[r2SCAN+rVV10] NaIrCl₄ in C2/m: principal component of the electric field gradient at the iridium site = -22.2 ×10²¹ V/m², η_Q(Ir) = 0.23
[r²SCAN] Dy₂Zn(SO₄)₂(TeO₃)₂ in P1̄, 300 K: 100 × τ_4ph⁻¹/τ_total⁻¹ for heat-carrying modes = 7, percentage of κ_lat carried by phonon coherences = 13
[r2SCAN + SOC] VFe₂Ni₉ in P4/mmm: magnetocrystalline anisotropy coefficient = -0.50 MJ/m³, magneto-crystalline anisotropy energy E_MCA = -0.068 meV per magnetic atom
[r2SCAN + SOC] TiTa₂Mn₃ in P4/mmm: magnetocrystalline anisotropy coefficient = -0.075 MJ/m³, magneto-crystalline anisotropy energy E_MCA = -0.013 meV per magnetic atom
[r²SCAN] La₂Y₃Mg₂ in Cmmm: θ_CW = 7.3 K
[r2SCAN + SOC] Mn2Ni9Sn in P4/mmm: magnetocrystalline anisotropy coefficient = 0.081 MJ/m³, magneto-crystalline anisotropy energy E_MCA = 0.0071 meV per magnetic atom, μ₀H_a = 0.20 T, dimensionless magnetic hardness (κ) = 0.32, theoretical maximum energy product = 129 kJ/m³
[r2SCAN+rVV10] IrBrCl₆ in C2/c: Ir-projected spin moment magnitude from a calculation with spin-orbit coupling = 0.64 Bohr magnetons
[r2SCAN+rVV10 and r2SCAN] CdSnAsP in I2₁2₁2₁: hole-polaron mass m_pol = 0.27 m0
[r²SCAN] La2MnC4 in Ibam: θ_CW = -857 K
[r²SCAN] Ag2GaAlO4 in P-3m1: mass-specific heat capacity at 300 K = 0.411 J g⁻¹ K⁻¹
[r2SCAN+rVV10 with HSE06 band edges] 2H-MoS₂ in P6₃/mmc, lead-for-molybdenum substitution (PbMo): (2−/1−) charge transition level above the VBM = 0.95 eV, (2−/1−) charge transition level below the CBM = 0.52 eV
[r²SCAN] Nb₆CoRu in Pm3̄: θ_CW = -226 K
[r2SCAN + SOC] Ta2NbFe8Al in P3m1: orbital moment of Nb for c-axis magnetisation = -0.026 Bohr magnetons, orbital moment of Al for c-axis magnetisation = -0.005 Bohr magnetons, orbital contribution to the Nb magnetic moment with spins oriented along the a axis = -0.028 Bohr magnetons, orbital contribution to the Al magnetic moment with spins oriented along the a axis = -0.006 Bohr magnetons
[r2SCAN + SOC] SrRhAsO₆ in P312: orbital moment of Rh for c-axis magnetisation = 0.019 Bohr magnetons, μ_orb of O (spins ∥ [1 1̄ 0]) = 0.006 Bohr magnetons
[r2SCAN+rVV10 shifted to the HSE06 gap] AuO in C2/m: linear absorption coefficient (direct transitions, 589 nm) = 15 per μm
[r²SCAN] Sr₃Au in P4/mmm: density of states at the Fermi energy = 0.55 per eV per atom, band-structure Sommerfeld coefficient γ_band = 5.16 mJ/(mol K²)